Simulation summary

Q: What does HSE06 give for GdAuOSe [Cmme]?
A: The calculated E<sub>g</sub> is 1.36 eV.

Q: What does r2SCAN give for orthorhombic V<sub>2</sub>FePt<sub>3</sub> [No. 65]?
A: The calculated E<sub>g</sub> is 0.00 eV.

Task: estimate the HSE06 result for tetragonal Rb<sub>5</sub>AgO<sub>2</sub>S [No. 123].
Answer: calculated E<sub>g</sub> 2.60 eV

Q: What does HSE06 give for K2Li2US4 [C2/m]?
A: The calculated E<sub>g</sub> is 2.67 eV.

Q: What does HSE06 give for tetragonal Sr<sub>2</sub>SnBiN [No. 123]?
A: The calculated E<sub>g</sub> is 0.00 eV.

Q: What does r2SCAN+rVV10 give for Cs4RbNaAs2 [P-6m2]?
A: The calculated E<sub>g</sub> is 0.15 eV.

Task: estimate the r2SCAN result for hexagonal Y<sub>10</sub>PdAl<sub>3</sub> [No. 194].
Answer: calculated E<sub>g</sub> 0.00 eV

Q: What does HSE06 give for rhombohedral Ba<sub>6</sub>Lu<sub>2</sub>Mo<sub>3</sub>O<sub>18</sub> [No. 166]?
A: The calculated E<sub>g</sub> is 3.29 eV.

Task: estimate the HSE06 result for triclinic C<sub>5</sub>H<sub>12</sub>CuN<sub>2</sub>O<sub>4</sub> [No. 2].
Answer: calculated E<sub>g</sub> 3.96 eV

Q: What does HSE06 give for monoclinic BaFeN<sub>3</sub> [No. 12]?
A: The calculated E<sub>g</sub> is 0.00 eV.

Q: What does r2SCAN+U give for triclinic Ac<sub>4</sub>Ni<sub>3</sub>FeO<sub>12</sub> [No. 2]?
A: The calculated E<sub>g</sub> is 0.00 eV.

Q: What does HSE06 give for monoclinic AgMnP<sub>2</sub>Se<sub>6</sub> [No. 5]?
A: The calculated E<sub>g</sub> is 0.00 eV.